CsK3H4 in I4/mmm (at 4.5 GPa) was studied in r²SCAN, where its average electronic part of the relative permittivity equals 2.904, its directionally averaged long-wavelength refractive index equals 1.704 and its birefringence n_∥ − n_⊥ relative to the optic axis equals -0.011.

Within GGA-PBEsol, NiTaSi in F-43m, No. 216 ((001)-plane biaxial strain: +2%, cell clamped out of plane) is found to have a DOS within ~0.2 eV of E_F of 0.769 states/eV per atom, a Fermi-surface average of v_F of 3.692 10⁵ m/s, a Drude plasma energy ħω_p averaged over directions of 4.576 eV, an intraband plasma frequency ω_p (E ∥ ab) of 4.552 eV, an intraband plasma frequency ω_p (E ∥ c) of 4.625 eV and a (ρλ)_avg over directions of 9.413 10⁻¹⁶ Ω m².

Within rVV10, Hf2MoS6 in R-3, No. 148 is found to have an elastic constant C13 of 14.48 GPa, an elastic constant C33 of 47.77 GPa, an elastic constant C44 of 12.43 GPa, a largest atomic spin magnetic moment of 1.387 Bohr magnetons and an isotropic Poisson ratio (VRH) of 0.239.

BaCaTe2 in P4/mmm was studied in r²SCAN, where its V/N equals 38.9 Å^3/atom.

Within DD-RSH-CAM, SrRa3Se4 in Cmmm, No. 65 (in the Ra3SrS4 lattice) is found to have a calculated band gap of 3.38 eV.

RuIrTiGe in I-4m2, No. 119 (in the TiIrCoGe lattice) was studied in r²SCAN, where its lowest optical phonon frequency at Γ (imaginary shown as negative) equals 117.5 cm⁻¹.

Mn2N in P63/mmc (+2.4% biaxial strain in the (0001) plane) was studied in PBEsol+DMFT, where its largest persistent d-electron local moment in the paramagnet equals 0.475 Bohr magnetons, its largest instantaneous d-shell magnetic moment equals 2.085 Bohr magnetons and its ratio of the quasiparticle effective mass to the band mass equals 1.614.

Within GGA-PBEsol, CdScCsI6 in P312, No. 149 is found to have a lowest optical phonon frequency at Γ (imaginary shown as negative) of 25.55 cm⁻¹, an average electronic part of the relative permittivity of 3.981, a directionally averaged long-wavelength refractive index of 1.995 and a birefringence n_∥ − n_⊥ relative to the optic axis of -0.300.

In2Ti6O in Fm-3m, No. 225 was studied in MS2, where its V/N equals 15.9 Å^3/atom.

NbW2Ta2 in I4mm, No. 107 was studied in HISS+SOC, where its V/N equals 17.0 Å^3/atom.

PdTaTe3S in Cm, No. 8 (in the PtPdTe3S lattice) was studied in DFT-LDA, where its DOS within ~0.2 eV of E_F equals 0.680 states/eV per atom.

Hg4SSe3 in Pm was studied in r²SCAN, where its maximum zone-centre phonon frequency ω_max of the modelled cell equals 242.4 cm⁻¹.

Within GGA-PBEsol, GaInN2 in R-3m, No. 166 ((10-10)-plane biaxial strain: +1.6%, cell clamped out of plane) is found to have an E(ε) − E(0) of 6.903 meV atom⁻¹ and a half-trace of the in-plane stress tensor (compression negative) of 6.644 GPa.

Zn2SrBaGe2 in P-3m1, No. 164 was studied in GGA-PBEsol, where its elastic constant C33 equals 63.03 GPa, its elastic constant C44 equals 33.35 GPa, its Drude plasma energy ħω_p averaged over directions equals 2.099 eV, its intraband plasma frequency ω_p (E ∥ ab) equals 2.465 eV, its (ρλ)_avg over directions equals 51.79 10⁻¹⁶ Ω m² and its basal-plane ρλ equals 39.11 10⁻¹⁶ Ω m².

VB2 in R-3m was studied in GGA-PBEsol, where its elastic constant C13 equals 99.44 GPa, its elastic constant C33 equals 740.3 GPa, its elastic constant C44 equals 238.9 GPa, its isotropic Poisson ratio (VRH) equals 0.224, its longitudinal sound speed in the polycrystalline material equals 10.19 km/s and its S-wave velocity of the polycrystalline material equals 6.077 km/s.

Ga2Cs2As2O in C2/m, No. 12 was studied in GGA-PBEsol (remark: doubtful), where its average electronic part of the relative permittivity equals 7.299 and its directionally averaged long-wavelength refractive index equals 2.702.

Within GGA-PBEsol, PbCdTl2Br6 in R3, No. 146 is found to have a lowest optical phonon frequency at Γ (imaginary shown as negative) of 29.96 cm⁻¹, an average electronic part of the relative permittivity of 4.964, a directionally averaged long-wavelength refractive index of 2.228 and a birefringence n_∥ − n_⊥ relative to the optic axis of -0.050.

Within GGA-PBEsol, Zn2CdMgS4 in I-4, No. 82 is found to have a hole conductivity effective mass (directional harmonic mean) of 0.414 m0, a G_H of 24.49 GPa, a Young's modulus E in the Hill approximation of 65.62 GPa, a maximum zone-centre phonon frequency ω_max of the modelled cell of 343.6 cm⁻¹, a ΔH_mix relative to CdZnS2 (I-42d) and MgZnS2 (I-42d) of -0.457 meV atom⁻¹ and an isotropic Poisson ratio (VRH) of 0.340.

AlGaIn2Sb4 in I-4, No. 82 was studied in r²SCAN, where its calculated band gap equals 0.57 eV.

Within TM, HfRuCuSi2 in I-4m2 (+2.25% biaxial strain in the (001) plane, other dimensions held) is found to have a calculated band gap of 0.00 eV.

MgBeZn2Te4 in R3m was studied in LDA+U, where its calculated band gap equals 1.94 eV.

BiSAt in P21/m, No. 11 (uniaxial [100] strain of +4.5%, laterally clamped) was studied in rVV10, where its lowest optical phonon frequency at Γ (imaginary shown as negative) equals 34.80 cm⁻¹.

Mg3NCl2I in Pm, No. 6 was studied in rVV10, where its formation energy per atom equals -1.41 eV/atom.

Within PET-MAD-S 1.6 (machine-learned potential), ZnCdSSe in P3m1, No. 156 (ε_biax = -0.8% in the (0001) plane) (remark: without LO-TO splitting) is found to have a top zone-centre optical mode of 335 cm⁻¹.